First-principles data

transition-state theory on rev-vdW-DF2//r²SCAN+rVV10 predicts that H2 adsorbed on TiN(111), with a full layer of O in the places of the next N, and H on one O in three, carrying the product of O-H* + Mo(MeCp)(CO)2(NO) → O-Mo(CO)2(NO)* + MeCpH (in-plane cell area 0.93 nm²) (remark: not checked against measurements) has an activation energy for molecular desorption from the Arrhenius equation at 250 °C of 0.02 eV, a log10 of the first-order rate constant for molecular desorption in s⁻¹ at 150 °C of 12.7, a log10 of the first-order rate constant for molecular desorption in s⁻¹ at 250 °C of 12.8, a log10 of the first-order rate constant for molecular desorption in s⁻¹ at 350 °C of 12.8 and a log10 of the first-order rate constant for molecular desorption in s⁻¹ at 450 °C of 12.8.